Relaxed structures from a DFT study of Fe on Ga's site next to Ge on Ga's site in Ga2O3 (C2/m); on the Ga site with 4 O at a mean 1.84 Å and the Ga site with 6 O at a mean 2.00 Å

They can include metastable forms, forms that only their symmetry keeps from distorting, and reference structures, such as a clean host or a free molecule. Many lattices were held, and may come from another functional. Learned potentials proposed many of the starting structures, and made any amorphous part.

A supercell with the defect (1 Fe, 66 Ga, 1 Ge and 102 O atoms, charge +1, net moment 5 μB), relaxed in HSE06:
170
Lattice="-3.3507 -4.5598 -11.2842 -1.3888 -12.1593 5.641 -10.8679 6.0797 -5.6454" pbc="T T T"
Ga -13.526 -1.521 -15.26
Ga -13.518 1.522 -15.272
O -13.065 -4.559 -13.494
O -13.062 -1.517 -13.491
O -13.054 1.528 -13.499
Ga -10.176 -0.003 -12.959
Ga -10.179 -3.043 -12.95
O -9.191 -4.563 -12.66
O -9.189 -1.522 -12.668
Ga -13.406 -6.068 -12.33
Ga -13.404 -3.036 -12.335
Ga -13.398 0.006 -12.338
O -11.511 0.01 -11.656
O -11.516 -6.085 -11.649
O -5.389 -4.56 -11.647
O -11.516 -3.04 -11.65
O -13.572 -7.598 -10.919
O -7.441 -6.081 -10.921
O -13.57 -4.558 -10.923
O -7.442 -3.041 -10.929
O -13.564 -1.515 -10.925
Ga -11.674 -10.644 -10.253
Ga -11.678 -7.593 -10.241
Ga -5.552 -6.081 -10.233
Ga -11.683 -4.552 -10.244
Ga -5.554 -3.04 -10.237
Ga -11.68 -1.513 -10.242
Ga -11.673 1.527 -10.245
O -9.767 -7.601 -9.901
O -3.636 -6.077 -9.918
O -9.772 -4.554 -9.91
O -9.77 -1.51 -9.922
O -9.76 1.537 -9.922
Ga -8.782 -9.131 -9.653
Ga -8.784 -6.071 -9.634
Ga -8.784 -3.03 -9.639
Ga -8.782 0.006 -9.632
O -12.03 -12.156 -9.094
O -12.027 -9.124 -9.099
O -5.895 -7.599 -9.07
O -12.025 -6.074 -9.086
O -5.898 -4.56 -9.078
O -12.022 -3.035 -9.082
O -5.895 -1.52 -9.084
O -12.017 0.012 -9.086
O -11.982 3.061 -9.088
O -8.32 -12.172 -7.856
O -8.318 -9.151 -7.875
O -8.326 -3.021 -7.862
O -8.325 0.009 -7.857
O -8.348 -6.057 -7.841
Ga -5.432 -13.68 -7.299
Ga -5.434 -10.639 -7.305
Ga -11.585 -9.129 -7.322
Ga -5.425 -7.594 -7.296
Ga -11.582 -6.074 -7.315
Ga -5.443 -4.562 -7.304
Ga -11.567 -3.037 -7.311
Ga -5.447 -1.521 -7.308
Ga -11.565 0.004 -7.311
Ga -11.561 3.044 -7.302
O -4.446 -12.16 -7.014
O -10.579 -10.638 -7.031
O -4.448 -9.118 -7.01
O -10.61 -7.602 -7.013
O -4.443 -6.071 -7.011
O -10.583 -4.561 -6.997
O -4.46 -3.041 -7.014
O -10.579 -1.518 -7.02
O -10.576 1.523 -7.019
O -10.567 4.568 -7.031
Ga -8.665 -13.689 -6.697
Ga -8.667 -10.665 -6.69
Fe -8.671 -7.632 -6.74
Ga -8.67 -4.519 -6.716
Ga -2.548 -3.04 -6.69
Ga -8.669 -1.504 -6.7
Ga -8.668 1.516 -6.69
O -6.774 -13.683 -6.01
O -6.776 -10.636 -6.011
O -12.9 -9.098 -6.001
O -6.767 -7.577 -5.991
O -12.906 -6.077 -5.996
O -6.8 -4.584 -6.01
O -6.785 -1.527 -6.008
O -6.784 1.523 -6.008
O -8.831 -12.162 -5.287
O -8.824 -9.137 -5.279
O -2.693 -4.545 -5.281
O -8.833 -3.049 -5.288
O -2.718 -1.515 -5.277
O -8.836 -0.002 -5.284
O -8.835 3.041 -5.278
O -8.879 -6.064 -5.188
Ga -6.941 -12.159 -4.597
Ga -6.932 -9.121 -4.596
Ga -13.104 -7.591 -4.611
Ga -6.907 -6.083 -4.585
Ga -6.941 -3.042 -4.598
Ga -6.952 -0.004 -4.595
Ga -6.945 3.033 -4.593
O -5.026 -15.199 -4.278
O -5.03 -12.157 -4.269
O -5.024 -9.117 -4.265
O -11.1 -7.54 -4.256
O -5.01 -6.079 -4.262
O -5.034 -3.047 -4.273
O -11.149 -1.534 -4.275
O -5.045 -0.004 -4.272
O -11.158 1.519 -4.273
O -11.108 -4.617 -4.247
Ga -4.048 -13.677 -3.974
Ga -4.04 -10.639 -3.978
Ga -10.137 -9.13 -3.976
Ga -4.026 -7.603 -3.977
Ge -10.162 -6.076 -3.97
Ga -4.028 -4.556 -3.979
Ga -10.142 -3.029 -3.974
Ga -4.06 -1.521 -3.979
Ga -10.173 -0.002 -3.982
O -7.287 -10.638 -3.44
O -7.286 -7.597 -3.437
O -7.28 -4.564 -3.439
O -7.294 -1.528 -3.439
O -7.291 1.517 -3.439
O -9.717 -6.077 -2.275
O -3.587 -13.678 -2.201
O -3.583 -10.643 -2.201
O -9.717 -9.112 -2.204
O -3.571 -7.605 -2.202
O -3.568 -4.556 -2.208
O -9.715 -3.043 -2.203
O -3.581 -1.52 -2.211
O -3.582 1.513 -2.214
Ga -6.834 -10.638 -1.665
Ga -6.817 -7.6 -1.664
Ga -6.814 -4.56 -1.667
Ga -6.827 -1.523 -1.666
O -5.85 -12.16 -1.375
O -5.839 -9.122 -1.374
O -5.827 -6.081 -1.378
O -11.955 -4.565 -1.388
O -5.834 -3.04 -1.369
Ga -3.947 -12.159 -1.052
Ga -3.913 -6.081 -1.053
Ga -3.919 -3.039 -1.051
Ga -3.929 -0.002 -1.051
Ga -3.929 -9.12 -1.048
Ga -10.064 -7.624 -1.02
Ga -10.063 -4.531 -1.018
O -2.026 -9.144 -0.352
O -8.176 -7.587 -0.385
O -2.031 -6.086 -0.363
O -8.171 -4.569 -0.384
O -2.031 -3.035 -0.361
O -10.225 -6.078 0.323
O -4.107 -10.645 0.365
O -4.083 -7.611 0.365
O -4.082 -4.562 0.355
Ga -2.239 -10.645 1.037
Ga -2.196 -7.603 1.046
Ga -2.199 -4.561 1.052
O -6.427 -9.118 1.364
O -6.418 -6.089 1.355
Ga -5.452 -10.643 1.66
Ga -5.428 -7.606 1.656
O -2.517 -12.16 2.204
O -2.505 -9.137 2.201
O -2.533 -6.086 2.204
Ga -2.093 -12.158 3.989
